gaseous MoCl2(NMe2), name: dichloro(dimethylamido)molybdenum; ωB97M-V//ωB97X-D3(BJ); spin multiplicity of the ground state: 4
gaseous Bi(NH2)⁺, cation of: amidobismuth; ωB97M-V//ωB97X-D3(BJ); spin multiplicity of the ground state: 2
gaseous Ti(OiPr)⁺, cation of: isopropoxotitanium; ωB97M-V//ωB97X-D3(BJ); spin multiplicity of the ground state: 3
gaseous Sr(OH)⁻, anion of: hydroxostrontium; ωB97M-V//ωB97X-D3(BJ); spin multiplicity of the ground state: 1
gaseous IrBr2, name: iridium dibromide; ωB97M-V//ωB97X-D3(BJ); spin multiplicity of the ground state: 4
gaseous W(C6H6)2; ωB97M-V//PBE0-D3(BJ); ground-state spin multiplicity: 1
gaseous MoCl2Br2⁺, cation of: dibromodichloromolybdenum; ωB97M-V//ωB97X-D3(BJ); spin multiplicity of the ground state: 2
gaseous Cd(OH); ωB97M-V//PBE0-D3(BJ); ground-state spin multiplicity: 2
gaseous LaMe2⁻, anion of: dimethyllanthanum; ωB97M-V//ωB97X-D3(BJ); spin multiplicity of the ground state: 1
gaseous Ru(nacnac)2, nacnac: N,N'-dimethyl-2,4-pentanediiminato; ωB97M-V//PBE0-D3(BJ) (remark: a ground state's spin is unsure); ground-state spin multiplicity: 1
gaseous acac⁺, rearranged, cation of: the neutral radical of the acetylacetonato ligand; ωB97M-V//ωB97X-D3(BJ); spin multiplicity of the ground state: 1
gaseous CoCl2(NHMe2)⁻, in loosely held pieces, anion of: dichloro(dimethylamine)cobalt; ωB97M-V//ωB97X-D3(BJ); spin multiplicity of the ground state: 3
gaseous MoCl3I⁺, cation of: trichloroiodomolybdenum; ωB97M-V//ωB97X-D3(BJ); spin multiplicity of the ground state: 2
gaseous RuFCl3⁺, cation of: trichlorofluororuthenium; ωB97M-V//ωB97X-D3(BJ); spin multiplicity of the ground state: 2
gaseous AgCp⁺, cation of: (cyclopentadienyl)silver; ωB97M-V//ωB97X-D3(BJ); spin multiplicity of the ground state: 2
gaseous Pd(hfac)⁺, cation of: (hexafluoroacetylacetonato)palladium; ωB97M-V//ωB97X-D3(BJ); spin multiplicity of the ground state: 1
gaseous CrMe⁺, cation of: methylchromium; ωB97M-V//ωB97X-D3(BJ); spin multiplicity of the ground state: 5
gaseous NCl2⁻, in loosely held pieces, anion of: nitrogen dichloride; ωB97M-V//ωB97X-D3(BJ); spin multiplicity of the ground state: 3
gaseous IrF6⁺, cation of: iridium hexafluoride; ωB97M-V//ωB97X-D3(BJ); spin multiplicity of the ground state: 3
gaseous AlS⁺, cation of: aluminium monosulfide; ωB97M-V//ωB97X-D3(BJ); spin multiplicity of the ground state: 3
gaseous Ir(acac)(cod)⁺, cation of: (acetylacetonato)(1,5-cyclooctadiene)iridium; ωB97M-V//ωB97X-D3(BJ); spin multiplicity of the ground state: 2
gaseous PtCl2(cod), cod: 1,5-cyclooctadiene; ωB97M-V//PBE0-D3(BJ); ground-state spin multiplicity: 1
gaseous Mo(CO)(NO)⁺, cation of: carbonyl(nitrosyl)molybdenum; ωB97M-V//ωB97X-D3(BJ) (remark: spin-contaminated); spin multiplicity of the ground state: 3
gaseous Rh(dmap)3, dmap: 1-dimethylamino-2-propoxo; ωB97M-V//PBE0-D3(BJ); ground-state spin multiplicity: 1